Compound, Space group, System, Method, Remark, Result, measured
Cd1 Pb1 Se2, "P4mm, tetragonal", at 2 GPa, r²SCAN+rVV10, -, density of electronic states g(E) within roughly 0.2 eV on either side of the Fermi level 0.123 states/eV per atom, -
simple cubic Bi, "Pm-3m, cubic", -, DFT (PBE), -, D_calc 9.914 g/cm^3; average nearest-neighbor distance 3.271 angstrom; a 3.271 angstrom; average nearest-neighbor distance at the 6-coordinate Bi site 3.271 angstrom, "Bi (A7, R-3m): density 9.79 g/cm³ (298 K)"
C2 Ge2 Pb1 Si3, "P3m1, trigonal", at 6 GPa, rev-vdW-DF2, -, calculated E_gap 0.00 eV, -
Co1 Fe1 Ni1 Pt1, "Pmmm, orthorhombic", -, DFT (PBE), doubtful, density of electronic states g(E) within roughly 0.2 eV on either side of the Fermi level 0.708 states/eV per atom, -
rutile HfO2, P42/mnm, "+3.6% biaxial strain in the (001) plane, other dimensions held", HSE06@PBE, -, calculated direct band gap 5.554 eV, unstrained HfO2 (phase not stated): smallest direct gap 5.9 eV
TaPtAs2Br2, Pm, -, MS2, -, density of electronic states g(E) within roughly 0.2 eV on either side of the Fermi level 0.351 states/eV per atom, -
Hf1 P1 Pt1 Zr1, "P21/m, monoclinic", on the lattice of HfZrNiP, DFT (PBEsol), -, density of electronic states g(E) within roughly 0.2 eV on either side of the Fermi level 0.454 states/eV per atom, -
ordered YSc2.5Ga0.5N4, "P4/mmm, tetragonal", -, r2SCAN meta-GGA, -, electron band mass 0.27 m0, -
zinc-blende AlP, "F-43m, cubic", +1.6% biaxial strain in the (111) plane, GFN1-xTB (tight binding), -, E_strained − E_unstrained 4.781 meV per atom; ⟨σ∥⟩ (tension positive) 2.204 GPa, -
In6GaAlN8, Pm, at 3 GPa, PET-MAD-S 1.6 (machine-learned potential), -, volume per atom 14.1 A^3/atom, -
Li3NbS4, P-43m, -, r2SCAN meta-GGA, -, calculated direct band gap 3.390 eV, -
Ge3Si3N8, P-6, -, PET-MAD-S 1.6+D3(BJ) (machine-learned potential), -, volume per atom 11.2 A^3/atom, -
Li2PdO2, C2, -, DFT (PBE), -, formation enthalpy -1.27 eV/atom, -
Ta3SbO10, Pm, -, TPSS, doubtful, orientationally averaged effective hole mass (harmonic average) 4.772 m0, -
ordered Sn0.25Si0.25Ge0.5, "R3m, rhombohedral", +0.8% uniaxial strain along [0001], PET-MAD-S 1.6 (machine-learned potential), -, volume per atom 25.1 A^3/atom, -
Co1 O4 S1, "Cmcm, orthorhombic", at 3 GPa, PET-OMat-S (machine-learned potential), without LO-TO splitting, top zone-centre optical mode 1166 cm-1, -